Compound, Symmetry, System, Theory, Remark, Result
orthorhombic Ga4HgZnAg2Pr2, C222, -, PET-OMat-S (machine-learned potential), without LO-TO splitting, top optical phonon 233 cm-1
monoclinic Ga2InScN4, P2/m, -, HSE06 hybrid DFT, -, calculated band gap 1.93 eV
trigonal Ti4CSb2N, P-3m1, -, r2SCAN meta-GGA, -, phonon-limited resistivity at 300 K 23.5 μΩ cm
A15 Mo3Si, Pm-3n, -, HSE06 hybrid DFT, without LO-TO splitting, top optical phonon 347 cm-1
hexagonal InV2C, P63/mmc, -, PET-MAD-S 1.6 (machine-learned potential), -, volume 13.3 Å³/atom
TaMoN2, P321, -, PET-OMAD-S (machine-learned potential), -, shear modulus (Hill average) 119.8 GPa; Young's modulus (Hill average) 318.4 GPa; elastic constant C11 432.5 GPa; elastic constant C12 286.6 GPa; elastic constant C13 186.6 GPa; elastic constant C33 612.6 GPa
spinel Al2CdO4, Fd-3m, [110]–[001] shear strain: +1.5%, GGA-PBEsol, without LO-TO splitting, top optical phonon 760 cm-1
Ti3Si4C7, R3m, +2% biaxial strain in the (10-10) plane, PET-OMat-S (machine-learned potential), -, volume 12.0 Å³/atom
MgZnSe2, P3m1, -, PBEsol+D3+SOC, -, calculated smallest direct gap 1.426 eV
tetragonal CdInLa2, P4/mmm, -, HSE06 hybrid DFT, -, lowest optical phonon at the zone centre (negative if imaginary) 76.64 cm⁻¹
orthorhombic Si2CSn, Fmm2, +3% equibiaxial strain in (010), PET-OMAD-S (machine-learned potential), -, "energy relative to the unstrained cell 20.82 meV/atom; mean in-plane stress, positive in tension 5.698 GPa"
trigonal GaCsAsH, P3m1, -, r2SCAN meta-GGA, doubtful, static permittivity 11.0
YAl2B2N5, Imm2, -, SCAN, -, mean electron mass 0.41 m_e
monoclinic PbRbH2, C2, -, r2SCAN meta-GGA, -, calculated smallest direct gap 1.920 eV
cubic PdTiBa2O6, Fm-3m, -, BEEF-vdW, doubtful, mean electron mass 0.35 m_e
tetragonal AlGa3In4P8, P-4m2, -, GGA-PBEsol, -, mean electron mass 0.10 m_e
tetragonal TiHfSi2S8, I-4m2, -1.5% strain applied along the [100] axis, GGA-PBEsol, -, lowest optical phonon at the zone centre (negative if imaginary) -61.40 cm⁻¹
tetragonal SnCs2Cl2I2, I4/mmm, -, DFT-LDA, doubtful, static permittivity 15.6
tetragonal CoCu2I4, I-42m, -, WC, -, net moment 0.00 μB/atom
orthorhombic CuIrLa, Imma, -, MACE-MPA-0 (machine-learned potential), -, lowest optical phonon at the zone centre (negative if imaginary) 59.30 cm⁻¹
Zn3PtGa4, P4/mmm, -, vdW-DF2, doubtful: it relaxed to a cell whose proportions differ from the given one's by over 8%, energy of formation -0.04 eV/atom
Ca3SSe2, P-3m1, at 0.5 GPa, r2SCAN meta-GGA, -, lowest optical phonon at the zone centre (negative if imaginary) 100.6 cm⁻¹; mean lattice thermal conductivity at 300 K 9.424 W/(m K); lattice thermal conductivity across the c axis at 300 K 9.849 W/(m K); lattice thermal conductivity along the c axis at 300 K 8.574 W/(m K); mean lattice thermal conductivity at 300 K with a single isotope of each element 10.01 W/(m K)
monoclinic PdSiS4, C2/m, -, r2SCAN+rVV10, -, hole mass (harmonic mean over directions) 0.909 m_e
hexagonal AlAu3, P-6m2, -, SCAN, -, volume 16.9 Å³/atom
tetragonal Co2LiP2, I4/mmm, -, HSE06 hybrid DFT, without LO-TO splitting, top optical phonon 561 cm-1
tetragonal Pt2NbCd, P4/mmm, -, DFT-LDA, doubtful, mean Fermi velocity 6.425 10⁵ m/s
B2S2O9, C2, -, r2SCAN+D4, -, calculated smallest direct gap 8.034 eV
orthorhombic Zn4LaCa, Imm2, -, GGA-PBEsol, -, elastic Debye temperature 236.9 K
monoclinic MoSeTe, Pm, -, vdW-DF3-opt1, -, energy of formation -0.45 eV/atom
trigonal PtRbO6I, P312, -, r2SCAN+D3(BJ)-ATM, -, static permittivity 6.7
tetragonal ordered In0.2Al0.8Sb, I-4m2, -, GGA-PBEsol, -, energy of formation -0.10 eV/atom
tetragonal VTi2Si2, P4/mbm, -, GGA-PBEsol, without LO-TO splitting, top optical phonon 484 cm-1